First-principles data

crystal	symmetry	case	functional	remark	formation energy with Fermi level in mid gap [eV]	most stable charge with Fermi level in mid gap [e]
ZnInGaO4	R3m	Si on Ga's site, with the pure elements as reservoirs	rev-vdW-DF2 with HSE06 band edges	not checked against measurements	-2.89	1